DFT results

| Crystal | Symmetry | Method | Remark | Result |
|---|---|---|---|---|
| orthorhombic Cd2ZnSe2S | Imm2, No. 44 | r²SCAN | - | formation energy -0.80 eV/atom |
| tetragonal Li3Pd4Te | I4/mmm, No. 139 | r²SCAN+rVV10 | - | density 8.25 g cm⁻³; cohesion energy 3.60 eV/atom; electronic DOS g(E_F) 0.309 per eV per atom |
| rhombohedral cadmium hafnate | R-3, No. 148 | a fit to the RPA's screening (on r²SCAN's bands) | - | range-separation parameter of the model dielectric function 1.45 Å⁻¹ |
| monoclinic Mg2NbN3 | P21/c, No. 14 | r²SCAN | - | electronic part of the relative permittivity at the r²SCAN level 7.44 |
| orthorhombic Sr4V4O11 | Cmmm, No. 65 | r²SCAN+U | relaxed again into space group C2/m | min. optical phonon freq. (Γ point) 85 cm^-1 |
| orthorhombic Dy3Rh2In3 | Cmcm, No. 63 | r²SCAN+rVV10 | - | density 9.55 g cm⁻³; energy above the convex hull of competing phases 98 meV atom⁻¹ |
| tetragonal YAu2Zn9 | I41/amd, No. 141 | r²SCAN | - | bulk modulus K 107 GPa |
| tetragonal FeTiSbO6 | P42nm, No. 102 | r²SCAN+U | - | mean free path at which the normalized cumulative κ_ph reaches 0.5 at 300 K in r²SCAN+U BTE calculations 51.9 nm; relative weight of four-phonon processes in the scattering of heat-conducting phonons at 300 K (r2SCAN+U Boltzmann transport) 3.8 % |